Calculated properties

crystal  symmetry  functional  energy of mixing from Pb2Sn2SSe3 and Pb2Sn2STe3 in the R-3m structure [meV/atom]
ordered PbSnS0.5Te1.25Se0.25  P2/m  vdW-DF3-opt1  5.548